Calculations on a neutral W vacancy in WS2 (tungsten disulfide) (P63/mmc) (W-rich limit, 24-atom supercell) with PBEsol (remark: doubtful: it includes the strain energy of another functional's geometry) yield a defect formation enthalpy ΔHf of 6.53 eV. Calculations on ordered Cd0.4Hg0.6Se0.4Te0.6 (Cm) with MACE-MPA-0 (machine-learned potential) yield a lowest optical phonon frequency at Γ (imaginary shown as negative) of 24.33 cm-1. Calculations on neutral interstitial Nb in NbWTe4 (P-6m2) (relative to the pure elements, supercell of 24 atoms) with MACE-MPA-0 (machine-learned potential) (remark: doubtful: it includes the strain energy of another functional's geometry) yield a defect formation enthalpy ΔHf of 1.45 eV. With r2SCAN+D3(BJ), we obtain for a two-dimensional structure of MoReS4 (Pm) (thickness of 2 layers) a DOS within ~0.2 eV of EF of 0.517 states/eV per atom. Calculations on the (100) surface of BaNiS2 (P4/nmm) (6.5 Å film) with PBEsol (remark: doubtful) yield a DOS within ~0.2 eV of EF of 0.716 states/eV per atom. Calculations on Mn2Pt2SnSb (R3m) with PBEsol yield an enthalpy of formation of -0.30 eV per atom. With PBE, we obtain for a neutral As vacancy in ordered InSb0.75As0.25 (P-43m) (cell size N_atoms = 32) a calculated largest spacing between adjacent energy levels near the Fermi level of 0.204 eV and a calculated highest occupied to lowest unoccupied eigenvalue gap of 0.000 eV. Calculations on the (100) facet of ordered In0.5Ga0.5S (Pmn21) (7.5 Å slab) with PBEsol (remark: doubtful) yield a mean nearest-neighbour (NN) spacing of 2.333 angstrom and a shortest nearest-neighbor distance of 2.224 angstrom. With PBE, we obtain for MoOSe (P213) a DOS within ~0.4 eV of EF of 0.856 states/eV per atom. Calculations on a neutral O vacancy in Na2SeO4 (sodium selenate) (Fddd) (relative to the pure elements, supercell of 28 atoms) with PBEsol (remark: doubtful: it includes the strain energy of another functional's geometry) yield a defect formation enthalpy ΔHf of 1.31 eV. With r2SCAN+rVV10, we obtain for a substitutional Sb impurity at the Sn site (next to 1 S and 5 Se) in TiSn2SSe5 (Cm) (substitution level 1/6) (remark: doubtful: it includes the strain energy of another functional's geometry) a substitution energy E_sub of 0.60 eV. With r2SCAN+D3(BJ)-ATM, we obtain for a two-dimensional structure of 1T-titanium diselenide (thickness of 5 layers) a cleavage energy of 0.34 J m⁻². With PBE, we obtain for the (110) facet of ZrPtSi2 (Pmn21) (10.0 Å slab) a DOS within ~0.2 eV of EF of 0.469 states/eV per atom. With r2SCAN, we obtain for Al3As2P (I-4m2) an a of 3.965 angstrom, a unit-cell edge length c of 16.82 angstrom, a calculated density of 3.288 g/cm3, a mean nearest-neighbour (NN) spacing of 2.419 angstrom and an average distance between P and its 4 nearest neighbours of 2.392 angstrom. Calculations on the (010) facet of TiCoSi4 (Amm2) (3.5 Å slab) with r2SCAN yield a γ_surf of 1.43 J m⁻². With MACE-MPA-0 (machine-learned potential), we obtain for a neutral Al vacancy (site 2 of 2) in BaPbAl4Te8 (P422) (28-atom cell, from the pure elements) a defect formation enthalpy ΔHf of 2.68 eV. With PBEsol, we obtain for a substitutional As impurity at the S site in spinel cadmium thioaluminate (Fd-3m) (As doping level: 12.5%) (remark: doubtful) a total spin magnetic moment of the cell of 0.350 μ_B and a maximum local spin moment of 0.094 μ_B. With PBE, we obtain for neutral interstitial Sb in GaSb (gallium antimonide) (P3m1) (cell size N_atoms = 36) a maximum host-atom displacement of 2.223 angstrom. With PBE, we obtain for the (100) facet of orthorhombic copper germanium selenide (10.1 Å slab) an ionization potential of 4.97 eV. With LDA, we obtain for LiBiHfTiO6 (R3) an electron effective mass m* of 0.81 m_e. Calculations on ordered CuIn0.5Al0.5O2 (P-3m1) with r2SCAN+D4 yield a calculated E_gap of 0.89 eV. Calculations on a neutral Mg vacancy (site 2 of 2) in Mg3H4O5 (P-3m1) (48-atom cell) with PBEsol+D3 yield a total spin magnetic moment of the cell of 1.941 μ_B and a maximum local spin moment of 0.303 μ_B. With PBEsol, we obtain for a neutral H interstitial in AlSb (P1) (30-atom cell) a DOS within ~0.4 eV of EF of 0.429 states/eV per atom. Calculations on Na4TlCl4Br (R-3m) with PET-OMAD-S (machine-learned potential) yield an arithmetic mean of the Voigt and Reuss shear moduli of 12.69 GPa, a Hill-averaged Young's modulus of 32.09 GPa, a single-crystal elastic constant C11 of 36.72 GPa, a single-crystal elastic constant C12 of 12.45 GPa, a single-crystal elastic constant C13 of 16.91 GPa and a single-crystal elastic constant C33 of 38.99 GPa.